Computed values

Q: What does DFT (r2SCAN) give for HfMn$_4$Ga in F-43m?
A: The mean Bader basin volume (Hf) is 14.5 Å³, the mean Bader basin volume (Mn) is 13.7 Å³ and the mean Bader basin volume (Ga) is 16.8 Å³.

Task: estimate the r2SCAN+rVV10 result for La$_4$RuN in C2/m.
Answer: mean Bader basin volume (La) 31.9 Å³, mean Bader basin volume (Ru) 31.3 Å³ and mean Bader basin volume (N) 15.9 Å³

Q: What does DFT (r2SCAN) give for Ni3Ga2Te2 in R-3m?
A: The mean Bader basin volume (Ni) is 13.4 Å³, the mean Bader basin volume (Ga) is 19.3 Å³ and the mean Bader basin volume (Te) is 31.6 Å³.

Task: estimate the r2SCAN+rVV10 result for C$_7$H$_{11}$N$_3$O in P2$_1$/m.
Answer: mean Bader basin volume (C) 9.2 Å³, mean Bader basin volume (H) 5.7 Å³, mean Bader basin volume (O) 18.8 Å³ and mean Bader basin volume (N) 14.0 Å³

Q: What does DFT (r2SCAN) give for Sc2Mg2Au3 in R-3m?
A: The mean Bader basin volume (Sc) is 12.3 Å³, the mean Bader basin volume (Mg) is 6.5 Å³ and the mean Bader basin volume (Au) is 35.2 Å³.

Q: What does DFT (r2SCAN) give for BaPd$_2$GaAl$_2$ in Cmcm?
A: The mean Bader basin volume (Ba) is 26.7 Å³, the mean Bader basin volume (Pd) is 25.4 Å³, the mean Bader basin volume (Ga) is 20.2 Å³ and the mean Bader basin volume (Al) is 11.8 Å³.

Q: What does DFT (r2SCAN) give for Y2PdSi3 in Imm2?
A: The mean Bader basin volume (Y) is 15.5 Å³, the mean Bader basin volume (Pd) is 23.6 Å³ and the mean Bader basin volume (Si) is 20.6 Å³.

Q: What does DFT (r2SCAN) give for CaFe2O4-type BaDy$_2$O$_4$?
A: The mean Bader basin volume (Ba) is 22.2 Å³, the mean Bader basin volume (Dy) is 13.6 Å³ and the mean Bader basin volume (O) is 14.8 Å³.

Q: What does r2SCAN+U give for CrAsO4 in I41md?
A: The mean Bader basin volume (Cr) is 7.5 Å³, the mean Bader basin volume (As) is 6.2 Å³ and the mean Bader basin volume (O) is 11.0 Å³.

Q: What does DFT (r2SCAN) give for lead-tin yellow type I (Pb$_2$SnO$_4$) in P4$_2$/mbc?
A: The mean Bader basin volume (Pb) is 26.9 Å³, the mean Bader basin volume (Sn) is 10.2 Å³ and the mean Bader basin volume (O) is 14.8 Å³.

Q: What does DFT (r2SCAN) give for LaPdCuAl$_5$ in Imm2?
A: The mean Bader basin volume (La) is 22.8 Å³, the mean Bader basin volume (Pd) is 32.9 Å³, the mean Bader basin volume (Cu) is 25.7 Å³ and the mean Bader basin volume (Al) is 12.6 Å³.

Q: What does r2SCAN+rVV10 give for TaNbCSe2 in P3m1?
A: The mean Bader basin volume (Ta) is 11.9 Å³, the mean Bader basin volume (Nb) is 12.0 Å³, the mean Bader basin volume (C) is 12.1 Å³ and the mean Bader basin volume (Se) is 25.3 Å³.

Task: estimate the DFT (r2SCAN) result for KCa4(BO3)3 in Ama2.
Answer: mean Bader basin volume (K) 16.9 Å³, mean Bader basin volume (Ca) 11.3 Å³, mean Bader basin volume (B) 1.6 Å³ and mean Bader basin volume (O) 14.6 Å³

Task: estimate the DFT (r2SCAN) result for TaFeRhGa in F-43m.
Answer: mean Bader basin volume (Ta) 13.4 Å³, mean Bader basin volume (Fe) 12.6 Å³, mean Bader basin volume (Rh) 17.6 Å³ and mean Bader basin volume (Ga) 12.7 Å³

Task: estimate the DFT (r2SCAN) result for VMoRh$_2$ in P4/mmm.
Answer: mean Bader basin volume (V) 9.6 Å³, mean Bader basin volume (Mo) 13.9 Å³ and mean Bader basin volume (Rh) 16.1 Å³

Task: estimate the r2SCAN+U result for ordered Ba$_{0.5}$Sr$_{3.5}$CuCo$_3$O$_{12}$ in Amm2.
Answer: mean Bader basin volume (Ba) 19.4 Å³, mean Bader basin volume (Sr) 15.0 Å³, mean Bader basin volume (Cu) 7.5 Å³, mean Bader basin volume (Co) 6.7 Å³ and mean Bader basin volume (O) 11.5 Å³